DFT results

Crystal	Space group	Case	Method	Remark	Result
A15 PtV3	-	+1.6% equibiaxial strain in (001)	r2SCAN meta-GGA	-	lowest optical phonon at the zone centre (negative if imaginary) 87.28 cm⁻¹
In6Pd	No. 123	-	BEEF-vdW	-	energy of formation -0.1 eV per atom
AlIn2N2P	No. 156	-	TASK	-	density of states within about 0.4 eV of the Fermi level 0.036 states/eV per atom
FrCs4HBr4	I4/m	-	AM05	doubtful: it includes the strain energy of another functional's geometry	energy of mixing from Fr5HBr4 and Cs5HBr4 in the I4/m structure 0.411 meV/atom
HP-clinoenstatite MgSiO3	-	-	HSE06 hybrid DFT	-	shortest distance from Mg to its first shell of neighbours 1.992 Å; longest distance from Mg to its first shell of neighbours 2.391 Å
C11b Cr2Al	I4/mmm	+0.8% biaxial strain in the (110) plane	HSE06 hybrid DFT	without LO-TO splitting	top optical phonon 434 cm⁻¹
CaSrPCl	No. 156	-	MS2	-	energy of formation -1.8 eV per atom
Cr3N2	R-3m	-	MACE-MPA-0 (machine-learned potential)	-	lowest optical phonon at the zone centre (negative if imaginary) 143.0 cm⁻¹